First-principles data

Q: What does TASK give for H-decorated O vacancy near the interface of amorphous Al$_2$O$_3$ on amorphous InGaZnO$_4$ (6.6 Å into the a-InGaZnO$_4$ from interface 2) (remark: one site in one model; the glass itself may hold the carrier; the passivant doesn't stay bonded at the defect; includes a wider rearrangement of the stack; the same calculation in HSE06 missed its lab check)?
A: The E$_t$ − E$_v$ (+3/+1), a-InGaZnO$_4$ is 1.91 eV.